DFT results

Compound	Symmetry	Functional	Remark	Result
SnPdSe2	Pmn2_1	DFT-HSE06	-	calculated energy band gap 0.00 eV
FrRh(SO4)2	P-1	DFT-r2SCAN	-	average electron effective mass 5.10 m0
RbTlBeBr4	P21/m	r2SCAN+rVV10 shifted to the HSE06 gap	-	refractive index n at 589 nm for polarisation normal to (100) 1.90; refractive index for 589 nm light polarised parallel to the b-axis 1.92; refractive index along the c axis at 589 nm 1.93
NiMgF6	R-3m	r2SCAN+U+rVV10	elastically unstable	crystal density 3.04 g cm⁻³
Pt4IrNb5	P4/mmm	DFT-r2SCAN	-	absorption cross section per unit volume of a small sphere in water from 400 to 700 nm 11 μm²/μm³; absorption cross section per unit volume of a small sphere in water from 700 to 1350 nm 4.2 μm²/μm³
AlZn2Pt8	C2/m	DFT-r2SCAN	-	number of electrons in occupied 5d states per Pt atom 9.1; band center ε_5d − EF of occupied Pt states -3.45 eV; number of electrons in occupied 3d states per Zn atom 10; band center ε_3d − EF of occupied Zn states -7.39 eV; number of electrons in occupied 3p states per Al atom 2.2; band center ε_3p − EF of occupied Al states -4.93 eV
PdCa2	Pnma	DFT-r2SCAN	-	electric field gradient Vzz at Pd -3.61 ×10²¹ V/m²; EFG asymmetry parameter η at the Pd site 0.27; unsigned quadrupole coupling constant (QCC) of Pd 57.6 MHz; highest Pd NQR frequency 17.0 MHz
CaO2	C2/c	DFT-r2SCAN	-	conduction-band effective mass at 26° from the c axis 0.69 m0; me* along b 3.0 m0; me* at 26° from the (100) plane normal 8.7 m0
Sn2PdBaGe	I4mm	DFT-r2SCAN	-	density of states at the Fermi level 0.32 per eV per atom
AlMn4Hf5	P4/mmm	DFT-r2SCAN	-	electronic density of states N(EF) with SO coupling 0.71 per eV per atom; cohesive energy including spin-orbit coupling 4.77 eV/atom
TiIrCuGa	F-43m	DFT-r2SCAN	-	ħω_p (intraband, unscreened) 4.01 eV; energy of the lowest-lying plasmon 15.97 eV; solar absorptance of an opaque sample 50 %; daylight transmittance of a 10 nm film 21 %; ⟨ε2^inter⟩ (800–2500 nm) 11
FeNiGdBaO5	P4mm	r2SCAN+U	-	formation energy -2.50 eV/atom
Ga4Co4La3	I-43m	DFT-r2SCAN	-	La 5d projected DOS at the Fermi level (states/eV per La atom) 0.58; La 4f projected DOS at the Fermi level (states/eV per La atom) 0.092; Co 3d projected DOS at the Fermi level (states/eV per Co atom) 0.68; Ga 4s projected DOS at the Fermi level (states/eV per Ga atom) 0.024; Ga 4p projected DOS at the Fermi level (states/eV per Ga atom) 0.37
SrLaPdAu	Amm2	DFT-r2SCAN	-	electronic density of states N(EF) with SO coupling 0.66 per eV per atom
SnPd4Sr2Sb3	P-4m2	DFT-r2SCAN	-	number of electrons in occupied 5s states per Sb atom 1.6; band center ε_5s − EF of occupied Sb states -9.77 eV; number of electrons in occupied 5p states per Sb atom 3.7; band center ε_5p − EF of occupied Sb states -3.25 eV
magnesium thioaluminate	R-3m	r2SCAN+rVV10	-	electric field gradient Vzz at Mg -0.14 ×10²¹ V/m²; EFG asymmetry parameter η at the Mg site 0.00; unsigned quadrupole coupling constant (QCC) of Mg 0.671 MHz; highest Mg NQR frequency 0.201 MHz; electric field gradient Vzz at Al -2.60 ×10²¹ V/m²; EFG asymmetry parameter η at the Al site 0.00
U2Cs5F12	C2/m	r2SCAN+U	-	calculated energy band gap 0.00 eV
potassium trithiostannate	P-1	r2SCAN+rVV10	-	volume 29.2 Å^3/atom
Cu4LaGe2	Cmmm	DFT-r2SCAN	-	volume 16.3 Å^3/atom
BiBa2Se4	Pbam	r2SCAN+rVV10	-	spectral position of the reflectivity minimum 730 nm; dip reflectance 13 %
SnAg2TlBr8	P-1	r2SCAN+rVV10	-	volume 29.6 Å^3/atom
NpHgCs2Cl6	Pmmn	r2SCAN+rVV10	-	convex hull distance ΔE_hull 116 meV atom⁻¹; cohesive energy 3.55 eV/atom; crystal density 3.85 g cm⁻³; E_form (SOC) -2.031 eV/atom
Al6Fe5Cr	Cmmm	DFT-r2SCAN	-	bulk elastic modulus 120 GPa
MnCaNaCl5	C2/c	r2SCAN+U+rVV10	-	average spin moment per Mn atom including induced moments 5 μ_B